Task: estimate the RPBE result for Mo diffusion along the coincidence interface of Ru(0001) with Ta-terminated WC-type TaN(0001) (coincidence-site match of 16:13 surface cells, θ = 13.9°, TaN strain 2.2%, 2.2%) (remark: the same calculation in r2SCAN missed its lab check; an idealized interface; metastable, as the host can rebuild around the defect).
Answer: E(Mo_Ru + V_Ru pair) − E(most stable Mo state there) 1.33 eV